Calculated properties

PBEsol on HSE06 geometries predicts that the C–Sc complex (CO–ScHf) in m-HfO2 (charge +2, spin 1/2, on the O site with 3 Hf at a mean 2.08 Å, about C1 symmetry, nucleus: O with 1 C at 1.42 Å and 3 Hf at 2.20 to 2.56 Å, 1.42 Å from the atom with the most spin) has a ¹⁷O A_iso of -3.40 MHz, a uniaxial hyperfine constant b of the oxygen-17 nucleus (A∥ = a + 2b) of -13.4 MHz, a CQ(¹⁷O) of -7.22 MHz and a Voronoi atomic spin population ρ of 0.089 electrons.